DFT results

According to r2SCAN+rVV10, Sr₅Al₂As₆ (strontium aluminum arsenide) (Pbam, #55) has a conduction-band density-of-states effective mass of 0.64 m0, an effective density of states at the conduction band edge at 300 K of 1.3e+19 cm^-3, an energy difference between the first and second conduction bands of 0.00 eV, an effective hole mass of 0.59 m0, a hole DOS mass mdh of 2.1 m0 and a 300 K effective density of valence-band states NV of 7.4e+19 cm^-3.
According to r2SCAN+U+rVV10, Hg₃MoF₆ (mercury molybdenum fluoride) (C2/m, #12) has a magnetization of 0.071 T and a spin polarization at the Fermi level of 7 %.
At the r2SCAN+rVV10 level, K₄ScNp₃Se₈ (potassium scandium neptunium selenide) (R3̄m, #166) shows a closest Sc–Se contact distance of 2.79 Å, a closest Np–Se contact distance of 2.93 Å and a closest K–Se contact distance of 3.26 Å.
According to r2SCAN, La₃S₅ (lanthanum sulfide) (P6₃/mcm, #193) has an imaginary dielectric function ε2 (interband only) at 0.5 eV of 0.00, an imaginary dielectric function ε2 (interband only) at 0.75 eV of 0.00, an imaginary dielectric function ε2 (interband only) at 1 eV of 0.01, an imaginary dielectric function ε2 (interband only) at 1.25 eV of 0.10, an imaginary dielectric function ε2 (interband only) at 1.5 eV of 0.15 and an imaginary dielectric function ε2 (interband only) at 2 eV of 0.27.
According to r2SCAN, YbRhIn₅ intermetallic (P4/mmm, #123) has a bulk modulus B0 of 72 GPa.
According to r2SCAN, WCrAl2 (P4mm) has a real dielectric function ε1(633 nm) of 23 and an imaginary dielectric function ε2(633 nm) of 15.
At the r2SCAN level, Zr₃CuAu₂Al₃ intermetallic (P6̄2m, #189) shows an average interband ε₂ between 800 and 2500 nm of 41.
At the r2SCAN level, YBi₂ScO₆ (yttrium bismuth scandium oxide) (R3, #146) shows a formation energy from the elements of -2.53 eV atom⁻¹.
According to r2SCAN+rVV10, C₇H₁₀N₂O₆ (C2/c, #15) has a mean Bader effective charge QB of C of 1.03 e, a mean Bader effective charge QB of H of 0.30 e, a mean Bader effective charge QB of O of -1.25 e and a mean Bader effective charge QB of N of -1.33 e.
According to r2SCAN+rVV10, FrLi₃I₄ (francium lithium iodide) (Pm, #6) has a volume of 36.4 Å^3/atom.
According to r2SCAN+rVV10, C15H12O5 (P-1) has a carbon 2p occupation number per atom of 2.6, a carbon 2p band centre (filled states only, valence band top at zero) of -5.24 eV, a hydrogen 1s occupation number per atom of 0.7, a hydrogen 1s band centre (filled states only, valence band top at zero) of -5.64 eV, an oxygen 2p occupation number per atom of 4.4 and an oxygen 2p band centre (filled states only, valence band top at zero) of -4.37 eV.
At the r2SCAN+rVV10 level, ordered Cs₀.₇₅K₀.₂₅Se (Immm, #71) shows a mean Bader effective charge QB of Cs of 0.77 e, a mean Bader effective charge QB of K of 0.79 e and a mean Bader effective charge QB of Se of -0.78 e.
At the r2SCAN+rVV10 level, Rb₂SrPbSb₂ (rubidium strontium lead antimonide) (Ibam, #72) shows an antimony 5s band centre (filled states only, valence band top at zero) of -8.62 eV, an antimony 5p occupation number per atom of 4.3 and an antimony 5p band centre (filled states only, valence band top at zero) of -1.78 eV.
At the r2SCAN level, ordered Ba₀.₅Ca₂.₅Mg₂ (P4/mmm, #123) shows a Ba 5d partial density of states at the Fermi level per eV per Ba atom of 1.36 and a Ca 3d partial density of states at the Fermi level per eV per Ca atom of 0.81.
According to r2SCAN, Ta5Rh4Pd (P4/mmm) has a reflectance at a wavelength of 450 nm of 57 %, a reflectance at a wavelength of 550 nm of 58 %, a reflectance at a wavelength of 633 nm of 54 % and a reflectance at a wavelength of 650 nm of 53 %.
At the r2SCAN+rVV10 shifted to the HSE06 gap level, Ba₃PuSe₇ (barium plutonium selenide) (Imm2, #44) shows a refractive index n (λ → ∞) of 2.64, an ε_inf of 6.98, an optical constant n at 589 nm of 2.52, a birefringence in the long-wavelength limit of 0.182, a Δn(589 nm) of 0.445 and an energy at which direct absorption first reaches 1 per micrometre of 1.46 eV.
According to r2SCAN, Bi₂OF₄ (C2/c, #15) has a modulus of elasticity in shear of 28.8 GPa, a Young's modulus of 73.4 GPa, a Poisson's ratio (μ) of 0.27, a ρ of 8.61 g/cm³, a bulk modulus of 52.7 GPa and a universal anisotropic index of 0.48.
At the r2SCAN level, Mn₃Al₄ intermetallic (C2/m, #12) shows a manganese 3d occupation number per atom of 5.7, a normalized first moment of the occupied Mn 3d projected density of states about EF of -2.58 eV, an aluminum 3p occupation number per atom of 2.4 and a normalized first moment of the occupied Al 3p projected density of states about EF of -3.88 eV.
At the r2SCAN level, Pd₃AuBi intermetallic (P2₁/m, #11) shows a CIELAB lightness of 81, a redness (a*) of 0.00, a CIELAB b* of 8 and a CIELAB chroma C* of 8.
At the r2SCAN+rVV10 level, Cs₃Li₂ScBr₈ (cesium lithium scandium bromide) (P3̄m1, #164) shows a magnitude of the Sc quadrupole coupling constant of 2.68 MHz and a highest NQR transition frequency for Sc of 0.575 MHz.
At the r2SCAN+rVV10 level, C₆H₇ClCoN₂O₃ (P2₁/c, #14) shows an average Bader volume of Co of 9.4 Å³, an average Bader volume of C of 8.3 Å³, an average Bader volume of O of 14.9 Å³, an average Bader volume of N of 12.5 Å³, an average Bader volume of H of 5.5 Å³ and an average Bader volume of Cl of 32.7 Å³.
At the r2SCAN+rVV10 level, formicaite (C₂H₂CaO₄) shows a mean Bader effective charge QB of Ca of 1.68 e, a mean Bader effective charge QB of H of 0.08 e, a mean Bader effective charge QB of C of 1.71 e and a mean Bader effective charge QB of O of -1.32 e.
At the r2SCAN level, Rb₄Au₇Sn₂ intermetallic (R3̄m, #166) shows a real dielectric function ε1(633 nm) of 3.2 and an imaginary dielectric function ε2(633 nm) of 8.7.
According to r2SCAN+rVV10, La₅GeBi₄ (I4/m, #87) has a plasma energy ħω_p of 2.55 eV, a root mean square (RMS) electron velocity on the Fermi surface of 3.92 ×10⁵ m/s, an interconnect figure of merit ρλ of 32.1 ×10⁻¹⁶ Ω m², a minimum plasma frequency of 2.43 eV, a largest intraband plasma frequency of 2.78 eV and a figure of merit ρλ along the optimal transport axis of 26.2 ×10⁻¹⁶ Ω m².